DFT results

r2SCAN+rVV10 gives glassy B45N45H10 (mass density 2.559 g cm⁻³) (remark: a learned potential made the glass) a vibrational specific heat (harmonic, T = 500 K) of 1.39 J/g·K and a vibrational specific heat (harmonic, T = 600 K) of 1.56 J/g·K. r2SCAN with HSE06's shift gives glassy 50HfO2–50TiO2 (mol%) (remark: a learned potential made the glass) a theoretical optical band gap (Tauc) of 4.201 eV and a refractive index at 633 nm of 2.251. r2SCAN+rVV10 gives amorphous As31Ge28Se25Te16 (remark: a learned potential made the glass) a specific mass of 4.83 g/cm³. HSE06 gives a C atom occupying an O site in glassy La40O60 (mean over sites) (remark: this method failed its lab check; a learned potential made the glass) a (+/-) level relative to the valence band maximum of 3.53 eV, a (+/-) level's depth below the conduction band minimum of 1.25 eV, a (0/2-) level relative to the valence band maximum of 3.42 eV, a (0/2-) level's depth below the conduction band minimum of 1.36 eV, a (+/2-) level relative to the valence band maximum of 3.44 eV and a (+/2-) level's depth below the conduction band minimum of 1.33 eV. HSE06 predicts that ruthenium at the indium position in a-InGaZnO4 (⟨…⟩ over sites) (remark: this method failed its lab check; a learned potential made the glass; often metastable) has a (0/-) level relative to the valence band maximum of 3.66 eV and a (0/-) level's depth below the conduction band minimum of -0.97 eV. r2SCAN+rVV10 gives glassy Ge8S83Te9 (remark: a learned potential made the glass; this method failed its lab check; its conductivities tend to be low) an Allen-Feldman thermal conductivity at 300 K of 0.153 W m-1 K-1 and a thermal diffusivity α at 300 K of 0.115 mm²/s. r2SCAN with HSE06's shift gives glassy 41.8In2O3–42.6HfO2–15.6SnO2 (mol%) (remark: a learned potential made the glass) a refractive index at 633 nm of 2.076. r2SCAN predicts that melt-quenched amorphous Cu57Y43 (remark: a learned potential made the glass) has a specific mass of 6.12 g/cm³.